Simulation summary

Calculations on the gas-phase dissociative electron attachment e⁻ + Ni(acac)2 → Ni(acac)⁻ + acac (acac: acetylacetonato) with r2SCAN-D4//ωB97X-D3(BJ) (remark: not checked against measurements; a ground state's spin is unsure) yield a 0 K thermochemical limit for the reaction of 3.60 eV.